Simulation summary

Formula; Symmetry; System; Method; Remark; Surface formation energy [J/m2]
rocksalt InN; -; (1 1 0)-oriented surface, 8.3 Å thick; LDA; doubtful: it includes the strain energy of another functional's geometry; 1.79
rhombohedral Ti₂N; #166; (112̄0)-oriented surface, 6.0 Å thick; PBE; doubtful: it includes the strain energy of another functional's geometry; 2.69
tetragonal WSi₂; -; (1 0 1)-oriented surface, 14.9 Å thick; PBEsol; doubtful: it includes the strain energy of another functional's geometry; 2.44
rhombohedral In₂PAs; #160; (112̄0)-oriented surface, 6.4 Å thick; LDA; doubtful: it includes the strain energy of another functional's geometry; 0.76
W2Mo5; R-3m; (0001) surface, 12.7 Å film; PET-MAD-S 1.6 (machine-learned potential); -; 3.33
cubic Cu₂O; #224; (1 1 1)-oriented surface, 7.3 Å thick; PBEsol+U; doubtful: it includes the strain energy of another functional's geometry; 0.92
MoWSi4; Cmmm; (100) surface, 4.5 Å film; PET-OMat-S (machine-learned potential); -; 2.05
tetragonal LaNi₂Ge₂; #139; (1 0 0)-oriented surface, 8.3 Å thick; PW91; doubtful: it includes the strain energy of another functional's geometry; 1.31
Pt2Si3; P63/mmc; (0001) surface, 6.1 Å film; PBEsol; doubtful: it includes the strain energy of another functional's geometry; 1.35
rhombohedral MgHgSeTe; #160; (112̄0)-oriented surface, 6.7 Å thick; WC; doubtful: it includes the strain energy of another functional's geometry; 0.31
rhombohedral Pb₄S₃Se; #166; (112̄0)-oriented surface, 4.2 Å thick; PBE; doubtful: it includes the strain energy of another functional's geometry; 0.19
rhombohedral Si₃C; #160; (112̄0)-oriented surface, 8.2 Å thick; MEAM (force field); -; 1.99